With PET-OMat-S (machine-learned potential), we obtain for NiCo3Nb2Si4 (P-4m2) a bulk modulus of 195 GPa.
Calculations on Bi2AgPd9 (P4/mmm) with DFT-PBEsol yield a bulk modulus of 162 GPa.
Calculations on Zr2HfBa3Sb6 (C2/m) with DFT-r2SCAN yield a bulk modulus of 53 GPa.
Calculations on Zr3As4 (I-43d) with PET-OMat-S (machine-learned potential) yield a bulk modulus of 111 GPa.
With MACE-MPA-0 (machine-learned potential), we obtain for NbMo4N4 (I4/m) a bulk modulus of 308 GPa.
Calculations on Sn4Rh5CoZr4 (Pm) with PET-OMat-S (machine-learned potential) yield a bulk modulus of 146 GPa.
Calculations on Sc4GeAsTe2 (P2/m) with DFT-r2SCAN yield a bulk modulus of 76 GPa.
With GAM, we obtain for TlAg2CsSe2 (P-3m1) a bulk modulus of 23 GPa.
With DFT-r2SCAN, we obtain for Au4NbZn3 (P4/mmm) a bulk modulus of 149 GPa.
With SevenNet-0 (machine-learned potential), we obtain for Au8Mo (I4/mmm) a bulk modulus of 141 GPa.
Calculations on Ga7N3As3Sb (Imm2) with PET-OMAD-S (machine-learned potential) yield a bulk modulus of 92 GPa.
With DFT-PBEsol, we obtain for BeCd5Se4Te2 (P3m1) a bulk modulus of 49 GPa.
Calculations on PdCs2Se2 (Immm) with PET-OMAD-S (machine-learned potential) yield a bulk modulus of 27 GPa.
With PET-OMat-S (machine-learned potential), we obtain for AlMn3V2 (Cmmm) a bulk modulus of 139 GPa.
Calculations on Ir6CrTi (P-6m2) with DFT-r2SCAN yield a bulk modulus of 337 GPa.
Calculations on Li2Na2SeTe (P4mm) with SevenNet-0 (machine-learned potential) yield a bulk modulus of 24 GPa.
Calculations on Ta7Ge (Pm-3) (on the lattice of V7Ge) with DFT-r2SCAN yield a bulk modulus of 527 GPa.
With DFT-PBEsol, we obtain for silver aluminum oxide (R-3m) (on the lattice of AgGaO2) a bulk modulus of 116 GPa.
With MACE-MPA-0 (machine-learned potential), we obtain for HfBa2Se4 (I4/mmm) a bulk modulus of 49 GPa.
Calculations on Sc8Si (I4/mmm) (on the lattice of Hf8Si) with DFT-r2SCAN yield a bulk modulus of 81 GPa.
With DFT-PBEsol, we obtain for Sr2CdH6 (P-3m1) (on the lattice of Sr2MgH6) a bulk modulus of 59 GPa.
Calculations on Pt6Ta7 (R-3m) with MACE-MPA-0 (machine-learned potential) yield a bulk modulus of 233 GPa.
Calculations on Hg2Zn3MgS6 (P1) with DFT-r2SCAN yield a bulk modulus of 68 GPa.
With PET-OMat-S (machine-learned potential), we obtain for HfCr4Al3 (P4/mmm) a bulk modulus of 112 GPa.